First-principles data

single Ni adatom on the Mo(100) surface / RPBE (remark: the same calculation in r2SCAN+rVV10 missed its lab check on barriers; probably depends on the cell's size) / adatom–surface atom exchange barrier, E_ex: 1.045 eV
amorphous phase of In-Ga-Zn-O with 2:1:3 cation stoichiometry, O atom (bonded to 1 In, 1 Ga and 1 Zn; 3.99 Å from the defect) at an O vacancy holding two H (charge +2; as one H on metal and a hydroxyl; the missing O was bonded to 2 In and 2 Zn; nearest metals In at 2.1 Å, In at 2.2 Å, Zn at 2.6 Å, Zn at 3.1 Å and Zn at 3.2 Å) / HSE06 on r2SCAN geometries (remark: such values missed their lab check; a learned potential made the glass) / ¹⁷O quadrupolar coupling constant C_Q: 5.89 MHz